Computed values

4H-silicon carbide (P63mc), defect pair of a vanadium substitutional on silicon and an aluminum substitutional on silicon, 4H polytype, charge -1, spin 1/2, on the hexagonal site of Si and the quasi-cubic site of Si, about Cs symmetry, nucleus: V with 4 C at 1.92 to 1.98 Å, part of the defect and with the most spin
functional: HSE
remark: transition-metal guests' couplings missed their lab check; the orbital term is left out, and may be large
principal ⁵¹V hyperfine value (smallest in size): 28.8 MHz
principal ⁵¹V hyperfine value (middle in size): 30.5 MHz
principal ⁵¹V hyperfine value (largest in size): -251 MHz
core-polarization part of the isotropic ⁵¹V hyperfine coupling: -251 MHz